ordered W₀.₅Mo₀.₅Se₂ (#187); r2SCAN+D4; electron density-of-states effective mass 2.35 m_0; smallest vertical gap to the next band up among states near the conduction band edge 0.33 eV; smallest principal value of the conduction-band effective mass tensor 0.59 m_0; electron effective mass in the heaviest direction 7.84 m_0; energy separation to the next conduction band at the CBM 0.33 eV; hole DOS mass 1.86 m_0
GaSCl (#58); r2SCAN+D4; electron density-of-states effective mass 0.43 m_0; smallest vertical gap to the next band up among states near the conduction band edge 0.27 eV; smallest principal value of the conduction-band effective mass tensor 0.26 m_0; electron effective mass in the heaviest direction 0.64 m_0; energy separation to the next conduction band at the CBM 0.48 eV; hole DOS mass 4.53 m_0
BaIn₂Te₄ (#82); r2SCAN+rVV10; electron density-of-states effective mass 0.33 m_0; smallest principal value of the conduction-band effective mass tensor 0.21 m_0; electron effective mass in the heaviest direction 0.96 m_0; energy separation to the next conduction band at the CBM 1.47 eV; hole DOS mass 0.97 m_0; hole effective mass in the lightest direction 0.88 m_0
ordered Mg₀.₅Zn₀.₅O (#33); r2SCAN; electron density-of-states effective mass 0.31 m_0; smallest principal value of the conduction-band effective mass tensor 0.32 m_0; electron effective mass in the heaviest direction 0.32 m_0; energy separation to the next conduction band at the CBM 4.19 eV; hole DOS mass 5.11 m_0; hole effective mass in the lightest direction 3.40 m_0
Zr₃I₂Br₄ (#8); r2SCAN; electron density-of-states effective mass 1.34 m_0; smallest principal value of the conduction-band effective mass tensor 0.57 m_0; electron effective mass in the heaviest direction 1.12 m_0; energy separation to the next conduction band at the CBM 0.13 eV; hole DOS mass 1.93 m_0; hole effective mass in the lightest direction 0.45 m_0
ReAlSi (C2); r2SCAN+rVV10; electron density-of-states effective mass 1.67 m_0; smallest principal value of the conduction-band effective mass tensor 0.31 m_0; electron effective mass in the heaviest direction 0.96 m_0; energy separation to the next conduction band at the CBM 1.00 eV; hole DOS mass 0.69 m_0; hole effective mass in the lightest direction 0.20 m_0
Mg₂SbI (#164); r2SCAN+rVV10; electron density-of-states effective mass 1.19 m_0; smallest principal value of the conduction-band effective mass tensor 0.44 m_0; electron effective mass in the heaviest direction 0.721 m_0; energy separation to the next conduction band at the CBM 1.84 eV; hole DOS mass 2.362 m_0; hole effective mass in the lightest direction 0.569 m_0
tetragonal WO₃ (#129); r2SCAN+D4; electron density-of-states effective mass 1.45 m_0; smallest vertical gap to the next band up among states near the conduction band edge 0.95 eV; smallest principal value of the conduction-band effective mass tensor 0.19 m_0; energy separation to the next conduction band at the CBM 1.02 eV; hole DOS mass 4.66 m_0; minimum splitting between the top two valence bands near the VBM 0.29 eV; vs lab value: WO3 (P21/c): electron mass 0.9 m_e (298 K, approximate value)
Sr2GeO4 (Fddd); r2SCAN; electron density-of-states effective mass 0.41 m_0; smallest principal value of the conduction-band effective mass tensor 0.38 m_0; electron effective mass in the heaviest direction 0.46 m_0; energy separation to the next conduction band at the CBM 1.55 eV; hole DOS mass 6.14 m_0; hole effective mass in the lightest direction 2.82 m_0
PbHgI4 (C2/m); r2SCAN; electron density-of-states effective mass 0.41 m_0; smallest principal value of the conduction-band effective mass tensor 0.32 m_0; electron effective mass in the heaviest direction 0.62 m_0; energy separation to the next conduction band at the CBM 1.87 eV; hole DOS mass 1.37 m_0; hole effective mass in the lightest direction 0.71 m_0
Mg₂AsI (#166); r2SCAN+rVV10; electron density-of-states effective mass 1.936 m_0; smallest principal value of the conduction-band effective mass tensor 0.36 m_0; electron effective mass in the heaviest direction 1.27 m_0; energy separation to the next conduction band at the CBM 0.15 eV; hole DOS mass 3.615 m_0; hole effective mass in the lightest direction 1.111 m_0
Sr₂CdP₂ (#59); r2SCAN; electron density-of-states effective mass 0.49 m_0; smallest principal value of the conduction-band effective mass tensor 0.13 m_0; electron effective mass in the heaviest direction 1.01 m_0; energy separation to the next conduction band at the CBM 0.54 eV; hole DOS mass 0.56 m_0; hole effective mass in the lightest direction 0.15 m_0
CrSBr (#59); r2SCAN; electron density-of-states effective mass 3.63 m_0; smallest principal value of the conduction-band effective mass tensor 0.25 m_0; electron effective mass in the heaviest direction 28.58 m_0; energy separation to the next conduction band at the CBM 0.00 eV; hole DOS mass 1.00 m_0; hole effective mass in the lightest direction 0.49 m_0
RhTe₆Br₃ (#167); r2SCAN+D4; electron density-of-states effective mass 1.27 m_0; smallest vertical gap to the next band up among states near the conduction band edge 0.00 eV; smallest principal value of the conduction-band effective mass tensor 0.33 m_0; electron effective mass in the heaviest direction 0.89 m_0; energy separation to the next conduction band at the CBM 0.29 eV; hole DOS mass 1.51 m_0
CaPb2P2 (P63/mmc); r2SCAN+rVV10; electron density-of-states effective mass 0.95 m_0; smallest principal value of the conduction-band effective mass tensor 0.26 m_0; electron effective mass in the heaviest direction 0.33 m_0; energy separation to the next conduction band at the CBM 0.69 eV; hole DOS mass 0.29 m_0; hole effective mass in the lightest direction 0.12 m_0
NaZn₂GaTe₄ (#121); r2SCAN+rVV10; electron density-of-states effective mass 0.15 m_0; smallest principal value of the conduction-band effective mass tensor 0.15 m_0; electron effective mass in the heaviest direction 0.16 m_0; energy separation to the next conduction band at the CBM 1.17 eV; hole DOS mass 0.91 m_0; hole effective mass in the lightest direction 0.62 m_0